Calculated properties

With r2SCAN+rVV10, we obtain for an m-Hf0.5Zr0.5O2 (-101) slab in vacuum (P21/c, 16 cation layers) (plane-by-plane Hf/Zr ordering, uncovered surfaces) (remark: the same calculation in HSE06 missed its lab check; the k-mesh can miss a band edge) an ionisation energy from the bulk band edge (mean of both faces) of 6.88 eV.